Computed values

When CH₃NCCH₂ adsorbed on CsCl-type RuSi(110) with Ru/Si termination is calculated with rev-vdW-DF2 (remark: this method missed its lab check), the ΔE_ads (negative for stable adsorption) is -1.86 eV and the energy of formation from CH₄(g), NH₃(g) and H₂(g) is 3.24 eV.
When initially clean amorphous InGaZnO₄ with 7.7 O atoms per nm² each replaced by 2 F (in-plane supercell area: 1.16 nm2) is calculated with r2SCAN+rVV10 (remark: a rebuilt layer, which a real surface needn't reach; from a provisional projection; one patch of a glass that a learned potential made), the initial mean ICOHP of intact In–O backbonds, surface In later bonded to 1 added F is -4.25 eV and the back-bond strength as mean ICOHP after modification, intact In–O bonds of surface In bonded to 1 added F is -4.51 eV.
We ran scalar-relativistic r2SCAN on a free pair of neutral selenium and molybdenum atoms (state: lowest found, ratio: interaction energy / unscreened nuclear repulsion energy) (remark: not checked against measurements) and found that its screening function at an interatomic distance of 1.3 Å is 0.00289, its screening function at an interatomic distance of 1.4 Å is 0.00195, its screening function at an interatomic distance of 1.5 Å is 0.00124, its screening function at an interatomic distance of 1.6 Å is 0.000734, its screening function at an interatomic distance of 1.8 Å is 0.000102 and its screening function at an interatomic distance of 2 Å is -0.000214.
We ran r2SCAN-D4//ωB97X-D3(BJ) on the gas-phase dissociative ionization e⁻ + Hf(NH2)2(NMe2) → Hf(NH2)(NMe2)⁺ + NH2 + 2 e⁻ (remark: not checked against measurements) and found that its thermodynamic threshold (T = 0 K) is 10.27 eV.
When gaseous SbBr2 (name: antimony dibromide) is calculated with ωB97M-V//ωB97X-D3(BJ) (remark: not checked against measurements), the vertical ionization energy is 8.23 eV, the AIE is 8.15 eV and the electron affinity (vertical) is 1.78 eV.
When a free pair of neutral tellurium and lanthanum atoms (lowest electronic state found, unrestricted calculation) is calculated with scalar-relativistic r2SCAN, the expectation value of S² at a separation of 0.8 Å is 3.77, the expectation value of S² at a separation of 0.9 Å is 4.81, the expectation value of S² at a separation of 1 Å is 3.77, the expectation value of S² at a separation of 1.1 Å is 3.76, the expectation value of S² at a separation of 1.2 Å is 0.75 and the expectation value of S² at a separation of 1.3 Å is 3.76.
When the gas-phase ion-pair formation e⁻ + AlH(OtBu) → AlH⁻ + OtBu⁺ (rearranged) + e⁻ is calculated with ωB97M-V//ωB97X-D3(BJ) (remark: not checked against measurements), the thermodynamic threshold (T = 0 K) is 9.11 eV.
When the etch step (*O)2SiF2 + PF5(g) → (*O)SiF3 + *OPF4 (PF5 breaking the Si-O back bond; once the site has reacted with 1 HF) on SiO₂ (amorphous, OH surface density 4.1/nm²) (Si center, neighbors before reaction F (1.57 Å), F (1.58 Å), O (1.59 Å) and O (1.61 Å), scission of the 1.59 Å bond, 1.45 nm² cell) is calculated with r2SCAN+rVV10 (remark: one patch of a glass that a learned potential made; one site of one small amorphous model; the surface is metastable, as it has a lower form), the final-state length of the newly formed Si–F bond is 1.57 Å and the final-state length of the newly formed O–P bond is 1.56 Å.
When an N atom (bonded to 2 H and N, and to Hf of the surface) of intact adsorbed N2H4 on bare m-HfO₂(-111) surface (adsorption density 0.76 nm⁻²) is calculated with HSE06 ΔSCF on r2SCAN+rVV10 geometries (remark: its lab check passed, but had no case like this), the N 1s binding energy (referenced to the vacuum level of the adsorbate-free surface, calibrated to one measured line) is 407.17 eV.
When the gas-phase addition Nb((CH3)3CN)(N(CH3)2)3 + SiH4 → NbH(SiH3NC(CH3)3)(N(CH3)2)3 is calculated with ωB97X-D3(BJ), the Hirshfeld atomic charge q(Nb) in the product is 0.76 e and the Hirshfeld atomic charge q(Si) in the product is 0.29 e.
We ran DFT-r2SCAN on an O atom (bonded to 2 In, 1 Ga and 1 Zn; 3.43 Å from the defect) at an O vacancy (charge 0; the missing O was bonded to 3 In; nearest metals In at 1.3 Å, In at 1.9 Å, In at 2.6 Å, In at 3.6 Å and Zn at 3.8 Å) in amorphous In-Ga-Zn oxide (In:Ga:Zn = 3:1:2) (remark: such values missed their lab check; a learned potential made the glass) and found that its ¹⁷O QCC (C_Q) is -3.85 MHz and its EFG asymmetry parameter η is 0.74.
We ran scalar-relativistic r2SCAN on a free pair of neutral sodium and palladium atoms (lowest electronic state found, unrestricted calculation) and found that its expectation value of S² at a separation of 1.1 Å is 0.75, its expectation value of S² at a separation of 1.2 Å is 0.75, its expectation value of S² at a separation of 1.3 Å is 0.76, its expectation value of S² at a separation of 1.4 Å is 0.76, its expectation value of S² at a separation of 1.5 Å is 0.76 and its expectation value of S² at a separation of 1.6 Å is 0.76.
We ran DFT-r2SCAN on an interstitial F solute at the [001] Σ5 (210) symmetric tilt grain boundary in L1₂-structured Al₃Sc (A = 1.12 nm² per solute) (remark: not checked against measurements) and found that its change in Griffith work of interfacial separation per solute atom (Rice-Wang, negative if embrittling), solute at the energetically preferred site on either fracture surface is -1.59 eV, its change in ideal work of separation per area, solute in its most stable free-surface site on either side is -0.23 J m-2 and its energy to transfer the solute from an interstitial site in bulk Al₃Sc to its most stable site on either fracture surface is -2.67 eV.
When gaseous NiCl2(thf)⁻ (anion of: dichloro(tetrahydrofuran)nickel) is calculated with ωB97M-V//ωB97X-D3(BJ), the ground-state spin multiplicity (2S + 1) is 2.
When N in place of O at the head-to-tail 90° domain wall on (011) in polar orthorhombic (Pca21) HfO2 (a twin that exchanges b and c, by the operation (a,c,b), charge -1, defect at (0.25, 0.75, 0.75) of the non-polar parent's cell, 3-fold O site, one defect per 74 Å² of wall) is calculated with r2SCAN on r2SCAN+rVV10 geometries (remark: not checked against measurements; the periodic cell distorts the wall's potential step; uncorrected for its images' field, which can attract the wall), the magnitude of ΔE between the domains on either side of the wall is 0.000 eV.
We ran DFT-r2SCAN on a germanium–gallium defect pair (Ge_Si–Ga_Si) in silicon (charge state -1) (remark: such values missed their lab check; one k-point can split like atoms by about 0.3 eV; the frozen core may make Si's shifts 10 to 20% too large) and found that its average initial-state Si 2p core-level shift (CLS, binding-energy scale) from pristine bulk for 3 atoms in the shell 3.0 Å from the defect center, lower in value of the shell's 2 environments is -0.69 eV, its initial-state Si 2p core-level binding energy shift relative to the pristine crystal, averaged over 3 atoms at 3.0 Å from the defect center (higher value of 2 inequivalent site types at that distance) is -0.30 eV, its average initial-state Si 2p core-level shift (CLS, binding-energy scale) from pristine bulk for 2 atoms in the shell 4.0 Å from the defect center, lower in value of the shell's 2 environments is -0.32 eV, its initial-state Si 2p core-level binding energy shift relative to the pristine crystal, averaged over 5 atoms at 4.0 Å from the defect center (higher value of 2 inequivalent site types at that distance) is -0.26 eV, its Si 2p EB(defective) − EB(pristine) in the initial-state picture for an atom 4.8 Å from the defect centre is -0.33 eV and its ΔEB(Si 2p) relative to the perfect crystal (initial state, mean of 2 atoms 4.9 Å from the defect centre) is -0.33 eV.
When gaseous TaH2F3⁺ (doublet, rearranged, cation of: trifluorodihydridotantalum) is calculated with ωB97X-D3(BJ), the highest H Hirshfeld spin population is 0.03 and the Hirshfeld ρs per F atom is 0.01.
When the reaction CH3NH2* → CH3* + NH2* on Si-terminated C49-TiSi2(021) (axes a < c < b) is calculated with RPBE//rev-vdW-DF2, the Ea from the adsorbed reactant is 1.55 eV and the ETS relative to the gas-phase reactant is 1.03 eV.
When a single N₂ molecule in an interstitial position in amorphous 1:2 In-Zn oxide (charge 0, as an N2 molecule, with N bonded to no metal, and N bonded to Zn at 2.29 Å) is calculated with DFT-r2SCAN (remark: a learned potential made the glass), the bond length d(N-N) is 1.101 Å, the largest harmonic vibrational wavenumber with only the defect atoms free to move is 2286 cm-1 and the mean Bader atomic charge QB of the specified N atoms is -0.10 e.
We ran ωB97M-V/SMD//B3LYP-D4 with 12 explicit outer waters on ligand substitution in water (C₂H₆O₇P₂²⁻ + [La(H₂O)₉]³⁺ ⇌ [La(C₂H₆O₇P₂)(H₂O)₆]⁺ + 3 H₂O) (ligand, in any protonation state: 1-hydroxyethane-1,1-diphosphonate) (remark: this method missed its lab check; the method's mean absolute error on like measurements is 1.8 log units) and found that its log10 of the stability constant at 25 °C is 8.6 and its standard molar Gibbs energy of reaction at 25 °C is -49.1 kJ/mol.
We ran harmonic transition-state theory on rev-vdW-DF2 on the reaction SiH* → H* + Si* on Rh(211) precovered with 20.6 Si per nm² (1.07 nm² cell) (remark: this method missed its lab check on clean surfaces' barriers; the surface itself rearranges; the layer rearranges into a lower form than its reference; an adsorbed state may be short-lived; the layer has a lower arrangement that the search missed; the barrier may be too high, as the path starts above the reactants' lowest state; counts from the reactant's rearranged layer; the top may be too high, as its layer is in a higher form than the reactant's; a lower path, on which other bonds change too, may exist) and found that its log10 of the reverse rate constant in s⁻¹ at 300 °C, per site at unit coverages is 3.8.
When Ga_Ta in a-TaN (averaged over sites) is calculated with RPBE on r2SCAN geometries (remark: not checked against measurements; a learned potential made the glass; other atoms move most in some hops; only 2 sites gave a value; sites were chosen for an easy hop of the host's atom), the vacancy exchange barrier with a neighboring Ta vacancy is 0.56 eV.
When an oxygen–carbon defect pair (O_N–C_N) in β-silicon nitride (P6₃/m) (charge 0, on the N site with 3 Si at 1.73 to 1.74 Å and the N site with 3 Si at 1.73 Å, atom: O with 3 Si at 1.75 to 1.86 Å, part of the defect) is calculated with r2SCAN ΔSCF (remark: such values missed their lab check), the O 1s BE shift referenced to the oxygen-on-nitrogen defect with charge +1 is -0.84 eV, the initial-state component of the O 1s XPS chemical shift, referenced to oxygen substituting for nitrogen in the +1 charge state is -0.82 eV and the final-state component of the O 1s CLS (vs. O_N with q = +1) is -0.02 eV.
We ran CCSD(T)//ωB97X-D3(BJ) on the process CoOF₂(g) + e⁻ → CoF₂(g) + O⁺(g) + 2e⁻ (remark: not checked against measurements; a large triples correction) and found that its thermodynamic threshold (T = 0 K) is 15.54 eV.